1. aqueous conversion of [Hf(NH2O)(OH)3(H2O)2] (pentagonal bipyramidal, singlet, ligand bound by 1 O on N and 1 amine N) to [Hf(NH2OH)(OH)4(H2O)] (octahedral, singlet, ligand bound by 1 O on N, protonated at amine N), balanced by liquid water; ligand, in any protonation state: hydroxylamine: ωB97M-V/SMD//B3LYP-D4 with 12 explicit outer waters and a learned potential's vibrations (remark: not checked against measurements; unsure by about 10 kJ/mol) standard Gibbs energy change at 25 °C 35.0 kJ/mol
2. the reaction CpH* → (Cp)* + H* on Hf/N-terminated HfN(100): harmonic transition-state theory on RPBE//rev-vdW-DF2 (remark: the program warned about an electronic state) log10 of the forward rate constant in s⁻¹ (200 °C) 5.8, log10 of the forward rate constant in s⁻¹ (300 °C) 7.2, log10 of the forward rate constant in s⁻¹ (400 °C) 8.3, log10 of the backward rate constant in s⁻¹ (300 °C, per site at unit coverages) -0.9, log10 of the reaction probability per collision from the gas (300 °C) -5.2
3. single Sn adatom on a free-standing pristine 1H-WS2 monolayer: RPBE on r2SCAN+rVV10 geometries (remark: not checked against measurements; assumes that the spin changes freely) barrier to pass through the sheet from where it lands 7.71 eV
4. Ge(111), with one H on each top Ge atom, etch step (*Ge)3GeF + HF(g) + H2O(g) → (*Ge)2GeF2 + *GeH + H2O(g) (HF breaking the Ge-Ge back bond, with H2O as the proton's relay), 1.25 nm² cell: r2SCAN+rVV10 length of the new Ge-F bond in the product 1.76 Å, length of the new Ge-H bond in the product 1.55 Å
5. suspended 6-cation-layer-thick TiO2 membrane cut parallel to the (001) plane of anatase (I41/amd), 2×2 supercell, 8 H2O adsorbed on each surface per 57 Å² cell: r2SCAN+rVV10 (remark: not checked against measurements) mean bond length in cation layer 1 (counted from the surface, mean of both faces) 1.940 Å, mean bond length in cation layer 2 (counted from the surface, mean of both faces) 1.948 Å, mean bond length in cation layer 3 (counted from the surface, mean of both faces) 1.945 Å
6. amorphous HfO2 surface bearing 6.7 OH groups per nm², methoxo(methyl)bis(methylcyclopentadienyl)hafnium adsorbed on a full inhibitor layer of trimethoxy(propyl)silane (bound by Si(nPr)(OMe)3 + H* → SiC5H13O2* + CH4O; 2.5 per nm²), 1.19 nm² periodic slab model: rev-vdW-DF2//r2SCAN+rVV10 (remark: not checked against measurements; one patch of a glass that a learned potential made) molecular adsorption energy (negative if bound) -0.72 eV
7. gas-phase dissociation APTES⁺ → CH3CH2OSi(CH2CH2)(OCH2CH3)2 + CH2NH2⁺, parent molecule: (3-aminopropyl)triethoxysilane: ωB97M-V//ωB97X-D3(BJ) (remark: not checked against measurements) dissociation energy at 0 K 1.75 eV
8. gas-phase reaction e + Se(NH2) → NH2⁺ + Se + 2e: B2GP-PLYP-D3(BJ)//ωB97X-D3(BJ) (remark: not checked against measurements) thermochemical threshold energy at 0 K 13.76 eV
9. an adatom of O on free-standing monolayer SnO: HSE06 hybrid DFT most stable charge with Fermi level in mid gap 0.00 e, highest stable charge 2 e, lowest stable charge -2 e
10. wurtzite AlN in P63mc, Ge on Al's site next to interstitial N, charge 0, atom: Ge with 4 N at 1.75 to 1.89 Å, part of the defect: PBEsol ΔSCF on r2SCAN geometries (remark: such values missed their lab check) core-level Ge 2p binding-energy shift (relative to Ge on Al's site at charge +1) -0.98 eV
11. borophosphosilicate glass (BPSG) with 3 B and 2 P atoms per 14 Si atoms (Si28B6P4O75 cell), reaction B-O + HF → B-F + H-O of one molecule with one B-O bond, for cleavage of one typical 1.36 Å bond between the B under attack (bound to 3 O) and the departing O (bound to 1 B and 1 Si, bond angle 127°): r2SCAN+rVV10 (remark: this method missed its lab check on reaction energies; the glass is a bond-switching model; the attacked bond doesn't fully break) free energy of reaction (each gas at 1 bar, 25 °C) 0.17 eV, free energy of reaction (each gas at 1 bar, 400 °C) 0.75 eV, free energy of reaction (each gas at 1 bar, 900 °C) 1.49 eV
12. bare TiN(100) surface, bis(ethylcyclopentadienyl)ruthenium adsorbed on a full inhibitor layer of pyrrole (bound by pyrrole → C4H4N* + ½ H2; 3.9 per nm²), 1.78 nm² surface unit cell, gas-phase pressure of 10 Pa: transition-state theory on r2SCAN+rVV10 (remark: not checked against measurements; the inhibitors move aside, over an unknown barrier; with estimated vibrations) log10 of the equilibrium fractional coverage by the intact molecule, ignoring reactions (250 °C) -10.4
13. gas-phase oxidative addition Ru(chd)(CO)2 + H2 → RuH2(chd)(CO)2, chd: 1,3-cyclohexadiene: ωB97X-D3(BJ) transition-state entropy at 298 K and 1 bar (relative to the separated reactants, singlet path, step 2 of 2) -132.1 J/(mol K), zero-point contribution to the transition-state enthalpy (relative to the separated reactants, singlet path, step 2 of 2) 13.0 kJ/mol
14. N/Cu(110) with 1.4 N atoms nm⁻² adsorbed on the originally clean surface, reaction 1/2 N2(g) → N(surface), in-plane supercell area: 0.72 nm2: r2SCAN+rVV10 (remark: this method missed its lab check) mean reaction energy (from zero up to this coverage) 0.77 eV
15. clean tungsten (110) surface, HfCl4 adsorbed on a full inhibitor layer of bis(dimethylamino)dimethylsilane (bound by SiMe2(NMe2)2 → SiC4H12N* + C2H6N*; 1.3 per nm²), less one molecule per cell,, 1.48 nm² periodic slab model: r2SCAN+rVV10 (remark: not checked against measurements) molecular adsorption energy (negative if bound) -2.94 eV
16. polar orthorhombic (Pca21) ZrO2 with Gd on 3.12% of the cation sites, Ga on 3.12% of the cation sites and compensating vacancies on 1.56% of the O sites, stress-free, one quasi-random Zr30GdGaO63 cell, uniform polarization reversal with the polar and spacer layers swapping roles: r2SCAN meta-GGA (remark: the same calculation in r2SCAN+rVV10 missed its lab check; real films switch at far lower fields) intrinsic coercive field from the path's steepest slope (forward) 5.7 MV/cm, intrinsic coercive field from the path's steepest slope (backward) 5.1 MV/cm